DFT results

Q: What does PBEsol give for CdGd3O (space group R-3m) (-1% uniaxial strain along [0001])?
A: The maximum spin magnetic moment on a single atom is 6.942 μB, the strain energy per atom is 0.769 meV/atom and the longitudinal stress in uniaxial tension (+) or compression (−) is -1.134 GPa.

Task: estimate the rev-vdW-DF2 result for H2VO3 (space group #15) (AFM, alternating (001) planes).
Answer: maximum spin magnetic moment on a single atom 0.925 μB and relative energy vs. FM start -18.40 meV per V atom